{"formula": "MoO2(acac)2 adsorbed on Mo(110) precovered with 11.4 Si per nm²", "case": "1.75 nm² cell, acac: acetylacetonate", "xc": "r2SCAN+rVV10//rev-vdW-DF2", "remark": "the same calculation in rev-vdW-DF2 missed its lab check on clean surfaces; an adsorbed state may be short-lived; it binds differently on the clean surface", "adsorption energy relative to that on the clean surface (positive = destabilized) [eV]": 2.76}
{"formula": "RuO4 adsorbed on Ru(0001) precovered with 5.9 CO per nm²", "case": "1.02 nm² cell", "xc": "RPBE//rev-vdW-DF2", "remark": "the same calculation in rev-vdW-DF2 missed its lab check on clean surfaces; a pose with a barely broken bond is lower; an adsorbed state may be short-lived; it may split as it lands; a ligand has nearly left the adsorbed molecule; it binds differently on the clean surface", "adsorption energy relative to that on the clean surface (positive = destabilized) [eV]": 1.68}